DFT results

YCF7 in P21 / PET-MAD, harmonic, on a structure that the potential relaxed and DFT didn't / wavenumber of the lowest-lying q = 0 optical phonon computed with an ML potential (negative for an unstable mode): 4 cm-1 / ω_max(Γ) (MLIP, no LO-TO splitting): 1272 cm-1 / MLIP-predicted frequency of the softest cell-doubling mode (negative for an unstable mode): -4 cm-1 / phonon ω_max (MLIP): 1286 cm-1
monoclinic Mn3Sc5Ca in P21/m / PET-OMat, harmonic, on a structure that the potential relaxed and DFT didn't / wavenumber of the lowest-lying q = 0 optical phonon computed with an ML potential (negative for an unstable mode): -16 cm-1 / ω_max(Γ) (MLIP, no LO-TO splitting): 292 cm-1 / MLIP-predicted frequency of the softest cell-doubling mode (negative for an unstable mode): -19 cm-1 / frequency of the most unstable phonon mode with a machine-learned interatomic potential (negative, or 0 if all modes are stable): -19 cm-1 / phonon ω_max (MLIP): 292 cm-1
GeSb2Se5 in P21/m / PET-MAD, harmonic, on a structure that the potential relaxed and DFT didn't / wavenumber of the lowest-lying q = 0 optical phonon computed with an ML potential (negative for an unstable mode): 19 cm-1 / ω_max(Γ) (MLIP, no LO-TO splitting): 285 cm-1 / MLIP-predicted frequency of the softest cell-doubling mode (negative for an unstable mode): 9 cm-1 / frequency of the most unstable phonon mode with a machine-learned interatomic potential (negative, or 0 if all modes are stable): 0 cm-1 / phonon ω_max (MLIP): 285 cm-1 / average phonon frequency from a machine-learning interatomic potential: 129 cm-1
trigonal NbSnCoO6 in P321 / PET-MAD, harmonic, on a structure that the potential relaxed and DFT didn't / wavenumber of the lowest-lying q = 0 optical phonon computed with an ML potential (negative for an unstable mode): 100 cm-1 / ω_max(Γ) (MLIP, no LO-TO splitting): 765 cm-1 / MLIP-predicted frequency of the softest cell-doubling mode (negative for an unstable mode): 76 cm-1 / frequency of the most unstable phonon mode with a machine-learned interatomic potential (negative, or 0 if all modes are stable): 0 cm-1 / phonon ω_max (MLIP): 786 cm-1 / average phonon frequency from a machine-learning interatomic potential: 392 cm-1
Sc3Si4Bi3 in P2/m / PET-MAD, harmonic, on a structure that the potential relaxed and DFT didn't / wavenumber of the lowest-lying q = 0 optical phonon computed with an ML potential (negative for an unstable mode): -7 cm-1 / ω_max(Γ) (MLIP, no LO-TO splitting): 527 cm-1 / MLIP-predicted frequency of the softest cell-doubling mode (negative for an unstable mode): -7 cm-1 / phonon ω_max (MLIP): 527 cm-1
tetragonal Mn2CaGeN4 in I-42m / PET-OMat, harmonic, on a structure that the potential relaxed and DFT didn't / wavenumber of the lowest-lying q = 0 optical phonon computed with an ML potential (negative for an unstable mode): 163 cm-1 / ω_max(Γ) (MLIP, no LO-TO splitting): 643 cm-1 / MLIP-predicted frequency of the softest cell-doubling mode (negative for an unstable mode): 91 cm-1 / frequency of the most unstable phonon mode with a machine-learned interatomic potential (negative, or 0 if all modes are stable): 0 cm-1 / phonon ω_max (MLIP): 664 cm-1 / average phonon frequency from a machine-learning interatomic potential: 353 cm-1
monoclinic Hf4S5 in Cm / PET-MAD, harmonic, on a structure that the potential relaxed and DFT didn't / wavenumber of the lowest-lying q = 0 optical phonon computed with an ML potential (negative for an unstable mode): 79 cm-1 / ω_max(Γ) (MLIP, no LO-TO splitting): 408 cm-1 / MLIP-predicted frequency of the softest cell-doubling mode (negative for an unstable mode): 46 cm-1 / frequency of the most unstable phonon mode with a machine-learned interatomic potential (negative, or 0 if all modes are stable): 0 cm-1 / phonon ω_max (MLIP): 412 cm-1 / average phonon frequency from a machine-learning interatomic potential: 222 cm-1
monoclinic SnAlInO5 in P2/m / PET-MAD, harmonic, on a structure that the potential relaxed and DFT didn't / wavenumber of the lowest-lying q = 0 optical phonon computed with an ML potential (negative for an unstable mode): 44 cm-1 / ω_max(Γ) (MLIP, no LO-TO splitting): 857 cm-1 / MLIP-predicted frequency of the softest cell-doubling mode (negative for an unstable mode): 23 cm-1 / frequency of the most unstable phonon mode with a machine-learned interatomic potential (negative, or 0 if all modes are stable): 0 cm-1 / phonon ω_max (MLIP): 859 cm-1 / average phonon frequency from a machine-learning interatomic potential: 398 cm-1